First-principles data

* radium aluminum nitride Ra₃Al₂N₄ in No. 52: DFT (PBEsol) formation energy -0.9 eV/atom